DFT results

Formula & Symmetry & Functional & Result \\
\hline
ordered Ta$_{0.4375}$Nb$_{0.5625}$ & Pm$\bar{3}$m & r2SCAN meta-GGA & colour CIELAB (L*) 73; colour CIELAB (a*) 4; colour CIELAB (b*) -4; colour CIELAB (C*) 6 \\
MgZrMn2Ge2 & P4mm & r2SCAN meta-GGA & mean Bader charge (Mg) 1.59 e; mean Bader charge (Zr) 1.41 e; mean Bader charge (Mn) 0.23 e; mean Bader charge (Ge) -1.74 e \\